Simulation summary

compound, space group, case, functional, remark, result
amorphous In-Ga-Zn-O (In:Ga:Zn = 1:1:2), -, "O atom (neighbours Zn at 1.95 Å (which has 4 O), Zn at 2.02 Å (4 O), In at 2.10 Å (6 O), In at 2.19 Å (4 O); 3.03 Å from the defect) at interstitial H (charge -1; as H on metal; nearest metals Zn at 1.7 Å, In at 1.9 Å, Zn at 2.7 Å, Ga at 2.9 Å and Zn at 3.4 Å)", LAK on r2SCAN geometries, such values missed their lab check; a learned potential made the glass; usually not the lowest form at this charge; includes a lasting rearrangement of the glass, ¹⁷O QCC (C_Q) 2.27 MHz; electric field gradient asymmetry parameter 0.54
cyclo[CH(SiH2)CHCHCHCH] adsorbed on Si-terminated C49-TiSi2(021) (axes a < c < b), -, -, rev-vdW-DF2, this method missed its lab check, "ΔE_f (vs. SiH4(g), CH4(g), H2(g)) 4.62 eV"
intermetallic Sc2Pt, Pnma, "r2SCAN-relaxed structure, b < a < c", LAK + Boltzmann transport with a constant relaxation time, the same calculation in r2SCAN missed its lab check on Hall coefficients for a constant mean free path; so anisotropic that a polycrystal's value can lie far from the mean, "ordinary R_H (B ∥ a, B → 0, 295 K) -5.22 ×10⁻¹⁰ m³/C; 295 K ordinary Hall coeff. (low field, B along b, − for electrons, + for holes) 8.41 ×10⁻¹⁰ m³/C; low-field ordinary Hall coefficient R_H at 295 K for B ∥ c -0.407 ×10⁻¹⁰ m³/C; ordinary Hall effect (OHE) coefficient averaged over orientations at 295 K (weak field, negative for electrons) 0.927 ×10⁻¹⁰ m³/C"
gas-phase ion-pair formation e⁻ + AsN → As⁻ + N⁺ + e⁻, -, parent molecule: arsenic mononitride, r2SCAN-D4//ωB97X-D3(BJ), not checked against measurements, 0 K thermochemical limit for the reaction 18.56 eV
atomic H adsorbed on bare RuAl(110), -, coverage 1.00 per nm², r2SCAN+rVV10, this method missed its lab check, "E_slab+ads − E_slab − E_ads,free -3.13 eV; adsorption energy relative to ½ H2 -0.79 eV"
"NH2/NH-terminated amorphous Si3N4 (4.3 NH2/nm², 4.3 NH/nm²)", -, "PCl3 adsorbed, 1.16 nm² surface unit cell", transition-state theory on HSE06-D3(BJ)//r2SCAN+rVV10, not checked against measurements; one patch of a glass that a learned potential made; the adsorbed molecule has a nearly broken bond; the slab has a lower form, Arrhenius desorption activation energy of the intact molecule at 250 °C 0.95 eV; log10 of the rate coefficient for molecular desorption in s⁻¹ at 150 °C 5.5; log10 of the rate coefficient for molecular desorption in s⁻¹ at 250 °C 7.7; log10 of the rate coefficient for molecular desorption in s⁻¹ at 350 °C 9.1; log10 of the rate coefficient for molecular desorption in s⁻¹ at 450 °C 10.2
InGaZnO4, P2/m, "vanadium (V, which isn't a vacancy) on Ga's site, with its cations ordered, in its lowest form at each charge", DD-r2SCAN, the supercell may bias an open shell's anisotropy; not checked against measurements, "slope of the defect formation energy versus biaxial strain in the (001) plane (tensile positive) for charge state 0 -19 meV/%; formation energy change per unit tensile strain under [100] uniaxial stress, defect charge 0 1 meV/%"
"clean Si(001)-2×1, with its top layer of Ge", -, "reaction InCH3(g) → InCH3* (adsorption of a growth species), 2.36 nm² surface cell", HSE06-D3(BJ)//r2SCAN+rVV10, not checked against measurements, adsorption energy (negative if bound) -2.14 eV
the gas-phase reaction AsMe2 → AsMe + Me, -, -, a collision-limit estimate on PBE0-D3(BJ), not checked against measurements, "log10(k∞,max/s⁻¹) at 200 °C -10.1; log10(k∞,max/s⁻¹) at 300 °C -5.3; log10(k∞,max/s⁻¹) at 400 °C -2.0"
Mo adatom bearing a cyclic CCHCHCHCHCH ligand on Mo(321), -, -, rev-vdW-DF2, -, Bader net charge Q_ads -1.11 e; ΔΦ upon adsorption (1 adsorbate per 1.11 nm²) -0.37 eV; wavenumber of the stiffest harmonic adsorbate mode 3064 1/cm
reaction CH3CH(CH2)NCHCNC(CH2)CH2* → CH3CH(CH2)NCHCNCCH2* + CH2* on Ni-terminated δ-Ni2Si(100) (axes b < a < c), -, -, rev-vdW-DF2, -, "d(C–C) at the saddle point for the bond being cleaved 2.13 Å; absolute value of the transition-state imaginary frequency, frozen slab 228 1/cm; total net Bader charge of the adsorbed species in the TS geometry -2.52 e; E_ZPE(TS) − E_ZPE(IS) -0.07 eV"
zincite (ZnO), -, B replacing O, r2SCAN with HSE06 band edges, a further charge may be stable, most positive stable charge state 3 e; lowest stable charge state 2 e
F on O's site in amorphous In2O3, -, "mean over 4 sites with 2 In around the defect's anion, Fermi level at the conduction band minimum, against ½F2 and ½O2", HSE06, "a learned potential made the glass; not checked against measurements; the sites that gave a value needn't be typical; some sites trap no further electrons; some of its traps are shallow in r2SCAN, and may ionise in a larger cell", ΔE_f (charge -1) 1.02 eV
MeCp adsorbed on Sc/Si-terminated ScSi(010) (axes c < a < b), -, -, rev-vdW-DF2, -, "smallest bond length between C of the adsorbate and Sc of the surface 2.53 Å; r_max(C–C), adsorbate-internal bonds 1.50 Å"
"F atom transfer from adsorbed CH3F to the Si-terminated Mo3Si(110) surface, leaving CH3*", -, -, r2SCAN+rVV10//rev-vdW-DF2, the same calculation in rev-vdW-DF2 missed its lab check; a structure isn't fully relaxed, "E_TS − E_IS, with the adsorbed reactant as initial state 0.92 eV; energy of the activated complex relative to the reactant in the gas phase 0.53 eV"
gaseous ZnEt(SiMe3)⁺, -, "doublet, cation of: ethyl(trimethylsilyl)zinc", ωB97X-D3(BJ), -, zero-point energy correction 4.778 eV
α-quartz SiO2, P3221, "B on Si's site next to C on O's site, charge -1, spin 1, about C1 symmetry, nucleus: O with 1 B at 1.47 Å and 1 Si at 1.58 Å, 2.48 Å from the atom with the most spin", HSE06, -, isotropic ¹⁷O hyperfine constant A_iso -14.2 MHz; A_dip(¹⁷O) (A∥ = A_iso + 2A_dip) -3.60 MHz; ¹⁷O NQCC -6.02 MHz; asymmetry parameter η 0.23; atomic spin population (Voronoi partitioning) 0.048 electrons; integrated s spin density inside the atomic PAW sphere 0.004 electrons
reaction CoF(NH2)(g) + e⁻ → CoF⁻(g) + NH2(g), -, -, CCSD(T)//ωB97X-D3(BJ), not checked against measurements, 0 K thermochemical limit for the reaction 2.11 eV
wurtzite GaN, P63mc, "pair made of Cd replacing Ga and the N vacancy, M_tot = 1 μ_B at q = +1, M_tot = 0 μ_B at q = 0", r²SCAN, one charge is never the lowest (negative U); such energies were too low in their lab check, vertical photoluminescence energy for electron capture at charge +1 1.59 eV; vertical photoionization energy for hole emission from charge state +1 0.78 eV
reaction GaH3(PH3)(g) + e⁻ → GaH3⁻(g) + PH3(g), -, -, PBE0-D3(BJ)//ωB97X-D3(BJ), not checked against measurements, 0 K thermochemical limit for the reaction 0.19 eV
reaction H2O + SiH(OH)2(GeH3) → Si(OH)3(GeH3) + H2 in aqueous solution, -, "purely implicit solvation in pure water, undissociated molecules at 1 M", DLPNO-CCSD(T)/CBS//B3LYP-D4 plus ωB97M-V/SMD solvation, checked against only a few measurements, ΔG at 25 °C -88.9 kJ mol⁻¹
the gas-phase reaction Ti(CH3)2Cp2 → Ti(CH3)Cp2 + CH3, -, -, r2SCAN+rVV10//PBE0-D3(BJ), -, ΔH_rxn at 298 K 173.4 kJ mol⁻¹
amorphous In-Ga-Zn oxide (In:Ga:Zn = 1:3:6), -, "Zn atom (neighbours O at 1.87, 1.96, 2.01 and 2.08 Å; nearest metal Zn at 2.93 Å; 3.71 Å from the defect) at interstitial H (charge 0; as H on metal; nearest metals Zn at 1.7 Å, Zn at 1.7 Å, Zn at 2.8 Å, Zn at 3.0 Å and Zn at 3.1 Å)", HSE06 on r2SCAN geometries, a learned potential made the glass; the structure isn't a minimum in HSE06; the isotropic part lacks core polarization; this form is never the stable one in HSE06, a_iso(⁶⁷Zn) -9.2 MHz; ⁶⁷Zn hyperfine coupling A_xx (smallest-magnitude principal value) -8.5 MHz; principal value of A(⁶⁷Zn) with the second-largest magnitude -9.1 MHz; largest-magnitude principal value of the ⁶⁷Zn hyperfine tensor -9.9 MHz
"splitting of an adsorbed CO species into atomic C and atomic O, both adsorbed on Ir(211)", -, -, RPBE//rev-vdW-DF2, not checked against measurements, "reaction energy E_rxn, non-interacting separate adsorbates 1.08 eV"